{"compound": "Ba1 Se3 Si1", "space_group": "C2/m, no. 12", "method": "r2SCAN+rVV10", "remark": "has imaginary modes", "wavenumber of the most imaginary phonon mode [1/cm]": -29, "ω_max [1/cm]": 498, "frequency of the highest longitudinal optical (LO) mode at the Γ point [1/cm]": 498}
{"compound": "In2 O5 Sn1", "space_group": "Cmcm, no. 63", "system": "positive charge carriers (holes)", "method": "r2SCAN+SOC", "S at carrier concentration 1e+18 cm⁻³ and T = 600 K [uV/K]": 795, "S at carrier concentration 1e+19 cm⁻³ and T = 600 K [uV/K]": 596, "S at carrier concentration 1e+20 cm⁻³ and T = 600 K [uV/K]": 399, "S at carrier concentration 1e+21 cm⁻³ and T = 600 K [uV/K]": 205}
{"compound": "Be1 S2 Zn1", "space_group": "I4̄2d, no. 122", "system": "positive charge carriers (holes)", "method": "HSE06+SOC", "S at carrier concentration 1e+18 cm⁻³ and T = 300 K [uV/K]": 560, "S at carrier concentration 1e+19 cm⁻³ and T = 300 K [uV/K]": 365, "S at carrier concentration 1e+20 cm⁻³ and T = 300 K [uV/K]": 190, "S at carrier concentration 1e+21 cm⁻³ and T = 300 K [uV/K]": 68}
{"compound": "Ca2In2S5", "space_group": "P-3m1", "method": "r2SCAN+SOC", "remark": "The undoped crystal's own electrons and holes change the coefficient by 10 μV/K or more up to 10¹⁸ per cm³ at 900 K, and the second set's often at heavier doping and lower temperature too. Those values hang on the gap, and on giving electrons and holes the same relaxation time. r2SCAN usually makes a gap too narrow. HSE06 gives these bands a gap of 1.64 eV", "relaxation-time-normalized electrical conductivity of the undoped crystal parallel to the a axis at 600 K [×10¹⁸ per Ω m s]": 0.00012, "relaxation-time-normalized electrical conductivity of the undoped crystal parallel to the a axis at 900 K [×10¹⁸ per Ω m s]": 0.0080, "ratio of c-axis electrical conductivity to relaxation time at 600 K without doping [×10¹⁸ per Ω m s]": 4e-05, "ratio of c-axis electrical conductivity to relaxation time at 900 K without doping [×10¹⁸ per Ω m s]": 0.0020}